* trigonal CaMn₂TeCl₄ [P-3m1, #164]: r2SCAN with spin-orbit coupling in second variation orbital moment m_L of the most magnetic atom calculated with r²SCAN 0.009 Bohr magnetons
* trigonal CoSeCl [P-3m1, #164]: HSE06 calculated bandgap 2.07 eV
* hexagonal praseodymium nickel germanide (PrNiGe) [P6₃/mmc, #194]: PBE (remark: 4f moments left out) net spin moment 0.00 μ_B/atom
* cubic intermetallic EuAu₂In [Fm-3m, #225]: PBE maximum atomic magnetic moment μ_max 6.67 Bohr magnetons, saturation magnetic polarisation J_s 0.00 T, abs((N_↑ − N_↓)/(N_↑ + N_↓)) at E_F 0.0 %, min(E_non-FM) − E_FM -11 meV per magnetic atom
* orthorhombic beryllium chromium vanadium oxide (BeCrVO₄) [Pnma, #62]: r²SCAN formation energy -2.66 eV per atom
* orthorhombic intermetallic YIn₂ [Imma, #74]: r²SCAN volume per atom 25.6 Å^3/atom
* tetragonal potassium chromium fluoride (KCr₂F₅) [P4/mmm, #123]: r2SCAN+U+rVV10 density 3.63 g cm⁻³, formation energy with respect to competing phases 44 meV per atom
* triclinic SrGa₂SiSe₆ [P1, #1]: PBE calculated E_g (direct) 2.15 eV